rev-vdW-DF2 run on CoH(PF3)4* dissociation into Co(PF3)4* and H* on Si-terminated CoSi2(111) with 4.7 preadsorbed I atoms per nm², in-plane cell area 1.49 nm² finished: d_TS(Co-H), breaking bond = 1.99 Å, magnitude of the imaginary vibrational wavenumber at the saddle point, slab kept rigid = 713 cm⁻¹, net Bader charge of the adsorbate at the transition state = -0.64 e, E_ZPE(TS) − E_ZPE(IS) = -0.13 eV